GaAs, (Se_As + V_Ga) complex, charge -1, spin 1/2, about Cs symmetry, nucleus: As with 4 Ga at 2.45 to 2.47 Å, 4.15 Å from the atom with the most spin, mean of 2 alike
functional: r²SCAN on HSE06 geometries
remark: probably depends on the cell's size; rough, as it's sensitive to the k-mesh
arsenic-75 quadrupolar coupling constant C_Q: -5.46 MHz

rutile GeO2 in P4_2/mnm, As_Ge, charge 0, spin 1/2, about D2h symmetry, nucleus: As with 6 O at 1.93 to 1.96 Å, part of the defect and with the most spin
functional: PBEsol on HSE06 geometries
remark: this charge is never the stable one; the sign means little, as η is near 1
arsenic-75 quadrupolar coupling constant C_Q: -23.2 MHz